DFT results

* the reaction MoHCp(CO)3* → MoCp(CO)3* + H* on Mo(110) precovered with 11.4 O per nm², 1.75 nm² cell: r²SCAN+rVV10//rev-vdW-DF2 (remark: the same calculation in rev-vdW-DF2 missed its lab check on clean surfaces' barriers; the layer has a lower arrangement that the search missed) energy of the transition state relative to the gas-phase reactant -2.74 eV, energy of the transition state less that on the clean surface, both relative to the gas 3.23 eV
* lanthanum-doped rocksalt Zn0.67Mg0.33O, dopant site fraction 8.33%, compensating cation-vacancy site fraction 4.17%, relaxed lattice parameters and positions (zero stress), one Zn26Mg16La4O48 SQS, no configurational averaging: r²SCAN+rVV10 (remark: this method missed its lab check; a harder search found a lower structure) energy relative to the wurtzite phase 33.1 meV per formula unit
* polar orthorhombic (Pca21) HfO2 with Pr on 18.8% of the cation sites and compensating vacancies on 4.69% of the O sites, stress-free, one quasi-random Hf26Pr6O61 cell, single domain, axis 1 the long one and 3 along the polarization as counted from fluorite: HSE06 (remark: not checked against measurements; the polar phase is strongly distorted) elastic constant C44 77 GPa, elastic constant C55 67 GPa, elastic constant C66 87 GPa
* hexagonal gallium mononitride, tin incorporated on the gallium sublattice neighboring a nitrogen vacancy, charge state +1, total spin 1/2, approximate point group C1: DD-PBE0 on HSE06 geometries net spin on all the Ga atoms 0.51 electrons, net spin on all the N atoms 0.37 electrons, net spin on all the Sn atoms 0.12 electrons